DFT results

Task: estimate the HSE06 result for the (11-23) surface of YSc3(BO3)4 (R32) (ending in O over half a plane of B, Y, O (out of 3 O), O, O, half a plane of Sc, B, O, 2 O, half a plane of O and Sc, from the bulk band edges).
Answer: CBM depth below vacuum 1.43 eV

Q: What does HSE06 give for a (1 0 0)-oriented melilite-type Ba2MgGe2O7 surface (outermost layer O, subsurface Ba, from the bulk band edges)?
A: The CBM depth below vacuum is 2.35 eV.

Q: What does HSE06 give for a (2 0 1)-oriented tetragonal Pr2Be2GeO7 surface (P-421m, tetragonal) (outermost layer a half-occupied layer of O, subsurface a half-occupied layer of O and O, from the bulk band edges) (remark: 4f levels left out)?
A: The CBM depth below vacuum is 0.96 eV.

Q: What does r2SCAN+U give for the (100) surface of LuVO3 (Pnma) (ending in 2 O over Lu, from the bulk band edges)?
A: The CBM depth below vacuum is 3.18 eV.

Q: What does HSE06 give for the (100) surface of C10H8CoN6O4S2 (P-1) (ending in H over CO (out of CH2O) and H, from the bulk band edges)?
A: The CBM depth below vacuum is 3.32 eV.

Task: estimate the HSE06 result for a (0 1 0)-oriented triclinic Ag2Te4O11 surface (P-1, triclinic) (outermost layer 2 O, subsurface O, from the bulk band edges).
Answer: CBM depth below vacuum 4.18 eV

Task: estimate the HSE06 result for the (100) surface of BiCuSF2 (Cmcm) (ending in BiCuSF2 over BiCuSF2, from the bulk band edges).
Answer: CBM depth below vacuum 3.54 eV

Task: estimate the HSE06 result for a (0 0 1)-oriented monoclinic LaY15O24 surface (C2, monoclinic) (outermost layer YO2, subsurface O, from the bulk band edges).
Answer: CBM depth below vacuum 0.27 eV

Q: What does r²SCAN give for the (110) surface of Mg2ZnN2 (I4/mmm) (ending in Mg2ZnN2 over Mg2ZnN2, from the bulk band edges)?
A: The CBM depth below vacuum is 3.61 eV.

Q: What does HSE06 give for the (001) surface of Ba4Mg(CN2)4F2 (P21/c) (ending in N over C, BaN (out of BaN2) and BaN2, from the bulk band edges)?
A: The CBM depth below vacuum is 0.38 eV.

Task: estimate the r²SCAN result for a (0 1 0)-oriented orthorhombic MgTa2S4 surface (Imm2, orthorhombic) (outermost layer Mg, subsurface 2 S, from the bulk band edges).
Answer: CBM depth below vacuum 3.55 eV

Q: What does HSE06 give for a (1 1 2)-oriented tetragonal CaCu2F8 surface (I422, tetragonal) (outermost layer F, subsurface 2 F, from the bulk band edges)?
A: The CBM depth below vacuum is 7.21 eV.

Q: What does r²SCAN give for a (0 0 1)-oriented orthorhombic Mg3MoN3 surface (Cmcm, orthorhombic) (outermost layer Mg3MoN3, subsurface Mg3MoN3, from the bulk band edges)?
A: The CBM depth below vacuum is 3.40 eV.

Task: estimate the r²SCAN result for a (0 1 0)-oriented thortveitite-type indium digermanate surface (outermost layer In, subsurface 2 O, from the bulk band edges).
Answer: CBM depth below vacuum 4.83 eV

Q: What does r²SCAN give for a (1 1 0)-oriented titanite-type CaAlTaO5 surface (outermost layer O, subsurface Ca, from the bulk band edges)?
A: The CBM depth below vacuum is 2.44 eV.

Q: What does r2SCAN+rVV10 give for a (1 0 0)-oriented tetragonal Ba3Hf2S7 surface (I4/mmm, tetragonal) (outermost layer Ba3Hf2S7, subsurface Ba3Hf2S7, from the bulk band edges)?
A: The CBM depth below vacuum is 3.98 eV.

Task: estimate the r²SCAN result for a (0001)-oriented hexagonal Ba2InAlO5 surface (P63/mmc, hexagonal) (outermost layer Al, subsurface 3 O, from the bulk band edges).
Answer: CBM depth below vacuum 2.23 eV

Q: What does HSE06 give for a (3 1 -1)-oriented monoclinic dicobalt chloride trihydroxide surface (C2/m, monoclinic) (outermost layer Co2O4H4, subsurface OHCl, from the bulk band edges)?
A: The CBM depth below vacuum is 1.75 eV.

Q: What does HSE06 give for the (110) surface of Ag2CuPSe4 (I-4) (ending in Se over AgCu, from the bulk band edges)?
A: The CBM depth below vacuum is 5.18 eV.

Task: estimate the HSE06 result for the (001) surface of BiMnS2Cl (Pnma) (ending in Bi over SCl, from the bulk band edges).
Answer: CBM depth below vacuum 2.52 eV

Q: What does r2SCAN+rVV10 give for the (112) surface of δ-GeS2 (I41/acd) (ending in 0.5 S (out of 5 S) over Ge, 4.5 S (out of 5 S) and 3 S, from the bulk band edges)?
A: The CBM depth below vacuum is 4.47 eV.

Task: estimate the HSE06 result for a (21-34)-oriented rhombohedral ZrNb3O6 surface (R-3, rhombohedral) (outermost layer ZrNb3O6, subsurface ZrNb3O6, from the bulk band edges).
Answer: CBM depth below vacuum 2.49 eV

Task: estimate the r²SCAN result for a (1 1 0)-oriented monoclinic β-molybdic oxide surface (outermost layer 2 O, subsurface Mo2O3, from the bulk band edges).
Answer: CBM depth below vacuum 5.88 eV
In experiments on MoO3 (Pnma), the electron affinity is 6.4 eV.

Q: What does r²SCAN give for the (110) surface of CaGaO(BO3) (Ccc2) (ending in Ca over O and B, from the bulk band edges)?
A: The CBM depth below vacuum is 1.27 eV.

Q: What does HSE06 give for a (10-10)-oriented trigonal ZnNiPdF6 surface (P-31c, trigonal) (outermost layer ZnF2 (out of ZnNiF4), subsurface NiF2 (out of ZnNiF4) and Pd2F4, from the bulk band edges)?
A: The CBM depth below vacuum is 3.78 eV.

Q: What does r²SCAN give for a (0 1 0)-oriented orthorhombic potassium triniobate surface (Cmcm, orthorhombic) (outermost layer K, subsurface 2 O, from the bulk band edges)?
A: The CBM depth below vacuum is 2.85 eV.

Q: What does r2SCAN+U give for a (1 2 1)-oriented orthorhombic scandium chromite surface (Pnma, orthorhombic) (outermost layer O, subsurface 2 O, O, O, Sc and Sc, from the bulk band edges)?
A: The CBM depth below vacuum is 3.31 eV.

Q: What does r²SCAN give for a (1 1 0)-oriented orthorhombic Ba2PdO3 surface (Immm, orthorhombic) (outermost layer a half-occupied layer of O, subsurface Ba2PdO2, from the bulk band edges)?
A: The CBM depth below vacuum is 3.30 eV.

Q: What does r²SCAN give for a (0 0 1)-oriented monoclinic ScAl7N8 surface (Cm, monoclinic) (outermost layer ScAlN2, subsurface Al2N2, from the bulk band edges)?
A: The CBM depth below vacuum is 0.00 eV.

Q: What does r2SCAN+U give for the (010) surface of BaCoP2O7 (P-1) (ending in O over O and O, from the bulk band edges)?
A: The CBM depth below vacuum is 3.10 eV.

Q: What does HSE06 give for a (0 1 0)-oriented monoclinic Ba5Cd2Sb4O2 surface (C2/m, monoclinic) (outermost layer Ba5Cd2Sb4O2, subsurface Ba5Cd2Sb4O2, from the bulk band edges)?
A: The CBM depth below vacuum is 2.85 eV.

Q: What does r2SCAN+rVV10 give for a (1 1 1)-oriented orthorhombic C8H4N4O2Pb surface (C2221, orthorhombic) (outermost layer H, subsurface 2 N, from the bulk band edges)?
A: The CBM depth below vacuum is 2.95 eV.